{"compound": "amorphous In-Ga-Zn oxide (In:Ga:Zn = 1:1:2)", "system": "Zn atom (bonded to 4 O; 3.59 Å from the defect) at an O vacancy (charge 0; the missing O was bonded to 1 In, 1 Ga and 2 Zn; nearest metals Zn at 1.8 Å, In at 1.9 Å, Zn at 1.9 Å, Ga at 2.5 Å and Zn at 3.4 Å)", "method": "r²SCAN", "remark": "such values missed their lab check; a learned potential made the glass", "quadrupole coupling C_Q of ⁶⁷Zn [MHz]": 19.4, "field-gradient asymmetry η": 0.49}
{"compound": "a vacancy of Pt beside an adatom of H in free-standing monolayer 1T-PtSe2", "method": "HSE06", "remark": "an unsure charge correction; such values missed their lab check", "transition level above valence band (-1/-2) [eV]": 2.46, "transition level below conduction band (-1/-2) [eV]": -0.48, "transition level relative to the vacuum level (-1/-2) [eV]": -3.67}
{"compound": "hcp Ru (21-31) twin boundary, Cl segregant", "system": "1 solute atom per 0.93 nm²", "method": "r²SCAN", "remark": "this method missed its lab check", "segregation energy from a substitutional site in bulk Ru (negative if bound) (most stable site) [eV]": -2.43}
{"compound": "transition state for diffusion of H into the TiN(100) surface", "system": "θ_H = 1.4 atoms/nm², between the lowest energy minima in the depth ranges 0–2.15 Å and 2.15–4.3 Å", "method": "rev-vdW-DF2", "height of H above the clean surface's top atoms [Å]": -2.07, "distance from H to the nearest N [Å]": 1.05, "distance from H to the nearest Ti [Å]": 1.80, "Bader charge of H [e]": 0.22}
{"compound": "aluminum nitride (AlN)", "system": "Ca-Be pair (Ca_Al–Be_Al), global-minimum configuration found for each charge state", "method": "HSE06", "remark": "not checked against measurements", "relaxation volume (charge -1, Fermi level at the valence band top) [Å³]": 7.3, "relaxation volume (charge -1, Fermi level at the conduction band bottom) [Å³]": 0.3, "slope of the formation energy with tensile biaxial strain in the (001) plane (charge -1, Fermi level at the valence band top) [meV/%]": -271, "slope of the formation energy with tensile strain under uniaxial stress along [100] (charge -1, Fermi level at the valence band top, minimum over orientations) [meV/%]": -111, "slope of the formation energy with tensile strain under uniaxial stress along [100] (charge -1, Fermi level at the valence band top, maximum over orientations) [meV/%]": -84}
{"compound": "gaseous Hf(NMe2)(OEt)", "system": "name: (dimethylamido)(ethoxo)hafnium", "method": "G0W0@ωB97X-D3(BJ)//ωB97X-D3(BJ)", "remark": "not checked against measurements", "binding energy of occupied level 7 (counted from the highest, with levels of like energy grouped) [eV]": 14.0, "binding energy of occupied level 8 (counted from the highest, with levels of like energy grouped) [eV]": 14.5, "binding energy of occupied level 9 (counted from the highest, with levels of like energy grouped) [eV]": 15.2, "binding energy of occupied level 10 (counted from the highest, with levels of like energy grouped) [eV]": 15.5, "binding energy of occupied level 11 (counted from the highest, with levels of like energy grouped) [eV]": 15.7, "binding energy of occupied level 12 (counted from the highest, with levels of like energy grouped) [eV]": 16.1}
{"compound": "an O vacancy with added NH near the interface of SiO2 on Si(001) (model 2)", "system": "0.2 Å into the amorphous SiO2 from interface 1", "method": "HISS", "remark": "one site in one model; shallow levels aren't counted", "stable charge across the gap of Si [e]": 0.00}
{"compound": "undercoordinated Ge site (one dangling bond, three bonds to Ge) near the interface of a nitrided GeO₂ film with its Ge(001) substrate", "system": "0.9 Å into the Ge from interface 2, total charge 0, reaction: Ge• + H2 → Ge-H + H", "method": "HSE06", "remark": "one path at one site in one model; not checked against measurements", "reaction energy from separated reactants to separated products [eV]": 1.65}
{"compound": "chlorine interstitial close to the amorphous HfO₂/amorphous InGaZn₄O₇ interface", "system": "3.2 Å into the amorphous InGaZn4O7 from interface 2, bonded to 3 Hf + 1 In + 1 Zn at charge +3, bonded to 2 Zn at charge -1", "method": "TASK", "remark": "one site in one model; a metastable level in HSE06; the glass itself may hold the carrier; not converged with the cell's size; the same calculation in HSE06 missed its lab check", "transition level above valence band of amorphous InGaZn4O7 (+1/0) [eV]": 0.47}
{"compound": "gold interstitial in amorphous Ta₄₀W₃₅Si₂₅", "system": "optimized from starting points in the largest free-volume pockets, avg. over sites", "method": "RPBE on r2SCAN geometries", "remark": "the same calculation in r2SCAN missed its lab check; a learned potential made the glass; other atoms move most in some hops; the glass settled further at some sites; single hops understate the barrier to diffusion", "barrier of the easiest single hop [eV]": 1.09, "solution energy at the easiest hop's saddle (against bulk Au) [eV]": 2.31}
{"compound": "amorphous GaZnO_x (Ga/Zn = 1/5)", "system": "Zn atom (bonded to 4 O; 3.44 Å from the defect) at an O vacancy (charge +2; the missing O was bonded to 1 Ga and 3 Zn; nearest metals Zn at 2.3 Å, Zn at 2.4 Å, Zn at 2.5 Å, Ga at 3.1 Å and Zn at 3.4 Å)", "method": "LAK on r2SCAN geometries", "remark": "such values missed their lab check; a learned potential made the glass; includes a lasting rearrangement of the glass", "quadrupole coupling C_Q of ⁶⁷Zn [MHz]": -22.3}
{"compound": "hydroxylated (001)-oriented monoclinic HfO₂ surface with 7.6 × 10¹⁴ bridging OH/cm²", "system": "band of the O-H stretch of weakly hydrogen-bonded OH bonded to two Hf (one mode per cell) at the reacting site after the step O-H* + MoO2Cl2 → O-MoO2Cl* + HCl, 1.1 nm² supercell", "method": "rev-vdW-DF2", "remark": "such values missed their lab check in r2SCAN+rVV10; the product may have lower forms", "harmonic wavenumber [cm-1]": 3602}
{"compound": "a-InGaZnO (In:Ga:Zn = 5:1:3)", "system": "O atom (bonded to 3 In at 2.08 to 2.17 Å), no defects, quench #6", "method": "r²SCAN", "remark": "such values missed their lab check; a learned potential made the glass", "quadrupole coupling C_Q of ¹⁷O [MHz]": 4.92, "field-gradient asymmetry η": 0.51}
{"compound": "saddle point for B migration into the Al-terminated (100) surface of NiAl", "system": "θ_B = 1.5 atoms/nm², between the lowest surface minimum and the lowest subsurface minimum at depth ≤ 2.15 Å", "method": "rev-vdW-DF2", "remark": "the saddle leads to a state with a displaced host atom", "largest displacement of a host atom [Å]": 1.50, "strain energy of the host lattice [eV]": 1.72}
{"compound": "gallium antimonide (GaSb)", "system": "Si replacing Sb, net charge -1 e", "method": "r²SCAN", "Bader charge of Ga (mean over 4 atoms 2.4 Å from the defect's centre) [e]": 0.27, "Bader charge of Sb (mean over 12 atoms 4.3 Å from the defect's centre) [e]": -0.32}
{"compound": "α-cristobalite SiO₂(101) surface with 4.9 single silanol groups per nm²", "system": "band of the antisymmetric C-H stretch of CH3 bonded to N (the higher in wavenumber of 2 such; 5 modes per cell) at the reacting site after the step Mg-O-H* + Hf(NMe2)4 → Mg-O-Hf(NMe2)3* + HNMe2 (earlier: MgCp2 binds at O-H and loses Cp as CpH, then H2O replaces the grafted group's Cp with OH, releasing CpH), 1.6 nm² supercell", "method": "rev-vdW-DF2", "remark": "such values missed their lab check in r2SCAN+rVV10; the product may have lower forms", "harmonic wavenumber (intensity-weighted mean) [cm-1]": 2983}
{"compound": "Al(CH₃)₂Cl on Al/Cu-terminated η2-CuAl(001) (axis setting b < c < a)", "method": "optB88-vdW//rev-vdW-DF2", "remark": "the same calculation in rev-vdW-DF2 missed its lab check", "adsorption energy (negative if bound) [eV]": -1.65, "formation energy (against Al(s), CH4(g), HCl(g) and H2(g)) [eV]": -1.72}
{"compound": "a-InGaZnO (In:Ga:Zn = 1:1:4)", "system": "nearest metal to an H on metal at an O vacancy holding one H (charge -1; with two electrons trapped on metals)", "method": "LAK ΔSCF on r2SCAN geometries", "remark": "not checked against measurements; a learned potential made the glass; without the cell's charged background, about 0.2 eV higher per unit of positive charge; most sites may ionize in a larger cell; some sites include a lasting rearrangement of the glass; most sites are probably less stable than at charge +1", "core-level Zn 2p binding-energy shift (relative to its element's mean in the defect-free film, mean over the 3 sites where it's bonded to 2 O and 1 H) [eV]": 0.30, "core-level Zn 2p binding-energy shift (relative to its element's mean in the defect-free film, mean over the 12 sites where it's bonded to 3 O and 1 H) [eV]": 0.07}
{"compound": "ruthenium aluminide (RuAl)", "space_group": "Pm-3m", "system": "atomic hydrogen adsorbed on the (110) surface, unreconstructed stepped (5 4 -1) slab, [1-11]-oriented steps, terraces 10.9 Å wide, one H adatom every 10.3 Å along the step, bound to 1 terrace Ru and 1 step-edge Ru", "method": "PBEsol", "remark": "not checked against measurements; on a coarse k-mesh; may be a saddle", "energy above its best site at the step [eV]": 0.12}
{"compound": "silicon (Si)", "system": "Sb-C pair (Sb_Si–C_Si), total magnetic moment 1 μB for q = 0 and 0 μB for q = -1", "method": "HISS", "remark": "such values missed their lab check", "relaxation energy (charge 0, from the geometry of charge -1) [eV]": 0.21, "Huang Rhys factor (charge 0, from the geometry of charge -1)": 7.3, "effective phonon energy (charge 0, along the 0/-1 configuration coordinate) [meV]": 29, "relaxation energy (charge -1, from the geometry of charge 0) [eV]": 0.19, "Huang Rhys factor (charge -1, from the geometry of charge 0)": 6.3, "effective phonon energy (charge -1, along the 0/-1 configuration coordinate) [meV]": 30}
{"compound": "bare 4H-SiC(11-20)", "system": "Cl atom (in C2H6ClSi; bonded to Si, and to Si of the surface) of reacted SiMe3Cl (split into C2H6ClSi (on C and Si) and CH3 (on Si)), coverage 0.93 per nm²", "method": "PBEsol ΔSCF on r2SCAN+rVV10 geometries", "remark": "not checked against measurements; other products may be lower", "core-level Cl 2p3/2 binding-energy shift (relative to Cl bonded to Si in gaseous SiMe3Cl) [eV]": 0.47}
{"compound": "aqueous [Cr(C₂H₄NO₂)₂(H₂O)₂]⁺ ion", "system": "octahedral, quartet, ligand bound by 2 amine N and 2 carboxyl O; ligand, in any protonation state: glycinate", "method": "ωB97M-V/SMD//B3LYP-D4 with 12 explicit outer waters", "total intrinsic atomic orbital charge on the outer waters [e]": 0.27}
{"compound": "amorphous GaZnO_x (Ga/Zn = 1/1)", "system": "Ga atom (neighbours O at 1.83, 1.85, 1.86 and 1.88 Å; nearest metal Zn at 3.01 Å; 6.36 Å from the defect) at an O vacancy holding one H (charge 0; as H on metal; the missing O was bonded to 2 Ga and 2 Zn; nearest metals Zn at 1.8 Å, Ga at 2.1 Å, Zn at 2.6 Å, Ga at 2.8 Å and Zn at 3.1 Å)", "method": "HSE06 on r2SCAN geometries", "remark": "not checked against measurements; a learned potential made the glass; it may ionize in a larger cell; this method's Ga and In couplings were 30 to 70% too small in two measured radicals; the isotropic part lacks core polarization; this form is never the stable one in HSE06", "isotropic ⁶⁹Ga hyperfine coupling [MHz]": 71.8, "principal ⁶⁹Ga hyperfine value (smallest in size) [MHz]": 71.2, "principal ⁶⁹Ga hyperfine value (middle in size) [MHz]": 71.9, "principal ⁶⁹Ga hyperfine value (largest in size) [MHz]": 72.1}
{"compound": "gallium phosphide (GaP)", "space_group": "F-43m", "system": "P-site S at the P core of the 90° Lomer dislocation, Burgers vector 1/2⟨110⟩, line along ⟨110⟩, glide plane (001), core structure: 5/7 ring, one defect per 15.4 Å of line", "method": "HSE06 on r2SCAN geometries", "remark": "the same calculation in r2SCAN missed its lab check in Si; may be much too strong, as the cell's other dislocations add to the shear; includes the potential of a charged line, which depends on the cell; the crystal between the cell's cores is strongly sheared", "binding energy to the dislocation (positive if they attract, charge +1) [eV]": 0.10}
{"compound": "bare tetragonal SrTiO3(001), SrO-ended", "system": "ordered monolayer of C6H6O (R-OH → RO* + H*, R = phenyl, H* on a surface anion)", "method": "BEEF-vdW on rev-vdW-DF2 geometries", "remark": "not checked against measurements; a small difference, which magnifies errors", "reaction energy per added molecule (on going from 2.20 to 3.30 per nm², negative if favourable) [eV]": -1.1, "reaction energy per added molecule (on going from 3.30 to 4.95 per nm², negative if favourable) [eV]": -0.7}
{"compound": "rutile tin dioxide", "system": "In-In pair (In_Sn–In_Sn), global-minimum configuration found for each charge state", "method": "HSEsol", "remark": "not checked against measurements", "relaxation volume (charge 0) [Å³]": 9.9}
{"compound": "Ir", "space_group": "Fm-3m", "system": "(210) surface, 15.5 Å slab, with a stepped cut in a cell of 4.71 × 7.19 Å at 77°, for the Ir atom 1.41 Å below the outermost atom", "method": "r²SCAN", "Bader charge [e]": 0.04, "shortest Ir-Ir distance [Å]": 2.557}
{"compound": "reactant complex of the gas-phase ligand exchange IrF6 + Al(N(CH3)2)3 → Ir(N(CH3)2)F5 + Al(N(CH3)2)2F", "system": "spin-3/2 state", "method": "PW6B95-D3(BJ)//ωB97X-D3(BJ)", "remark": "not checked against measurements; spin-contaminated; strong spin-orbit coupling is left out", "enthalpy at 298 K relative to the separated reactants [kJ/mol]": -411.4}
{"compound": "ordered Hf₀.₅Zr₀.₅O₂", "space_group": "Pc", "system": "Ge replacing Hf, total magnetic moment 1 μB for q = +1 and 0 μB for q = 0", "method": "r²SCAN", "remark": "the host also self-traps holes; such energies were too low in their lab check", "vertical photoionization energy (hole release from charge +1) [eV]": 1.25}
{"compound": "monoclinic zirconium dioxide", "system": "La-Ga pair (La_Zr–Ga_Zr), global-minimum configuration found for each charge state", "method": "DD-r2SCAN", "remark": "not checked against measurements", "relaxation volume (charge -2, Fermi level at the valence band top) [Å³]": 13.1, "relaxation volume (charge -2, Fermi level at the conduction band bottom) [Å³]": 12.5, "slope of the formation energy with tensile biaxial strain in the (001) plane (charge -2, Fermi level at the valence band top) [meV/%]": -159, "slope of the formation energy with tensile strain under uniaxial stress along [100] (charge -2, Fermi level at the valence band top) [meV/%]": -150}
{"compound": "(Zn, Zr)-codoped w-AlN with Zn on 8.33% and Zr on 8.33% of cation sites", "system": "(0001) thin film, -2% epitaxial strain, one Al₄₀Zn₄Zr₄N₄₈ SQS supercell, lowest unconstrained path found for ferroelectric switching of 48 f.u.", "method": "r2SCAN+rVV10", "volume per cation site (at the transition state) [Å³]": 21.59, "c/a ratio (at the transition state)": 1.671, "calculated band gap (at the transition state) [eV]": 2.66}
{"compound": "hafnium silicate (HfSiO₄)", "space_group": "I4₁/amd", "system": "vacancy-P pair (V_Si–P_Si), charge -3, C1 symmetry, local vibrational mode: the only one", "method": "r²SCAN", "remark": "the structure may be metastable in r2SCAN; may lie within the host's longitudinal optical band", "share of the mode's kinetic energy (on the defect's P)": 0.32, "share of the mode's kinetic energy (on an O 1.53 Å from the defect's P, the higher in share of 2 such)": 0.16, "share of the mode's kinetic energy (on an O 1.53 Å from the defect's P, the lower in share of 2 such)": 0.12, "share of the mode's kinetic energy (on an O 1.54 Å from the defect's P, the higher in share of 2 such)": 0.11, "share of the mode's kinetic energy (on an O 1.54 Å from the defect's P, the lower in share of 2 such)": 0.09, "angle of the motion from the c axis (for the defect's P) [degrees]": 6}